Task: estimate the PBE result for intermetallic TiTaCo2 [#25].
Answer: density of states within about 0.2 eV of the Fermi level 0.990 states/eV per atom and mean Fermi velocity 2.605 10⁵ m/s

Q: What does PET-OMat-S (machine-learned potential) give for As1 Ga1 N4 Sr2 [#99]?
A: The energy of formation is -0.32 eV/atom.

Q: What does r²SCAN give for Sr2ZrRuO6 (strontium zirconium ruthenium oxide) [#87] (at 3 GPa)?
A: The volume is 12.8 Å³/atom.

Q: What does PBEsol give for SrLaGaO4 [I4mm] (+2% uniaxial strain along [110])?
A: The mean electron mass is 0.65 m_e.

Q: What does PET-OMat-S+D3(BJ) (machine-learned potential) give for As1 In2 P1 [#156]?
A: The volume is 27.0 Å³/atom.

Q: What does PBE give for Ge4Si5C3 [P3m1] (remark: doubtful: it includes the strain energy of another functional's geometry)?
A: The energy of formation is 0.76 eV/atom.

Q: What does LDA give for InGa4Sb5 (indium gallium antimonide) [#160] (-0.5% uniaxial strain along [0001])?
A: The energy relative to the unstrained cell is 0.221 meV/atom and the uniaxial stress, positive in tension is -0.476 GPa.

Task: estimate the rev-vdW-DF2 result for Ge3 Se3 Sn1 Te1 [#6].
Answer: lattice constant a 4.644 Å, lattice constant b 3.998 Å, lattice constant c 11.12 Å, density 5.638 g/cm³, mean distance to the nearest neighbour 2.661 Å and β of the conventional cell 90.53 °